Calculated properties

We ran PBEsol on Cs2CrI4 in Cmce and found that its bandwidth W of the frontier d manifold is 2.22 eV, its dominant hopping parameter t for the frontier d bands is 0.315 eV and its frontier d-level spread is 0.86 eV.

We ran r²SCAN on VBr3 in No. 2 (bands: r2scan) and found that its bandwidth W of the frontier d manifold is 0.73 eV, its dominant hopping parameter t for the frontier d bands is 0.126 eV and its frontier d-level spread is 0.09 eV.

We ran r²SCAN on CsTiBr4 in No. 63 (bands: r2scan) and found that its bandwidth W of the frontier d manifold is 0.94 eV, its dominant hopping parameter t for the frontier d bands is 0.121 eV and its frontier d-level spread is 0.20 eV.

We ran PBEsol on CuF2 in Pna21 and found that its bandwidth W of the frontier d manifold is 2.59 eV, its dominant hopping parameter t for the frontier d bands is 0.308 eV, its dimension of the network formed by the dominant hoppings t_ij is 3 and its frontier d-level spread is 1.20 eV.

We ran PBEsol on CsTiF4 in No. 123 and found that its bandwidth W of the frontier d manifold is 1.36 eV, its dominant hopping parameter t for the frontier d bands is 0.168 eV and its frontier d-level spread is 0.13 eV.

When manganosite (MnO) (bands: r2scan) is calculated with r²SCAN, the bandwidth W of the frontier d manifold is 4.89 eV, the dominant hopping parameter t for the frontier d bands is 0.292 eV and the frontier d-level spread is 1.97 eV.

When CuHBr2F in No. 62 (bands: r2scan) is calculated with r²SCAN, the bandwidth W of the frontier d manifold is 1.60 eV, the dominant hopping parameter t for the frontier d bands is 0.137 eV and the frontier d-level spread is 0.00 eV.

When SrCrTeO6 in C2 (bands: r2scan) is calculated with r²SCAN, the bandwidth W of the frontier d manifold is 0.96 eV, the dominant hopping parameter t for the frontier d bands is 0.101 eV and the frontier d-level spread is 0.36 eV.